Calculated properties

Q: What does r²SCAN with HSE06 band edges give for O vacancy in Y2O2Te in I4/mmm (remark: further charges may be stable)?
A: The charge-state transition level (2+/1+) referenced to the VBM is 0.52 eV, the charge-state transition level (2+/1+) under the CBM is 1.13 eV, the charge-state transition level (1+/0) referenced to the VBM is 1.40 eV and the charge-state transition level (1+/0) under the CBM is 0.26 eV.

Q: What does r²SCAN+rVV10 with HSE06 band edges give for a Mo_S center in molybdenite (MoS2) in P63/mmc, no. 194 (remark: The perfect crystal gains by a distortion that a defect or a carrier set off in another calculation, so it is probably unstable at 0 K, and these numbers are for the undistorted form)?
A: The charge-state transition level (1+/0) referenced to the VBM is 0.51 eV and the charge-state transition level (1+/0) under the CBM is 0.93 eV.

Q: What does r²SCAN with HSE06 band edges give for a H_i center in Cu2MgO4 in I41/a, no. 88?
A: The charge-state transition level (1+/0) referenced to the VBM is 2.00 eV and the charge-state transition level (1+/0) under the CBM is 0.12 eV.

Q: What does r²SCAN with HSE06 band edges give for a La_Ba center in BaMgO2 in P4/nmm, no. 129?
A: The charge-state transition level (1+/0) referenced to the VBM is 4.17 eV and the charge-state transition level (1+/0) under the CBM is 0.02 eV.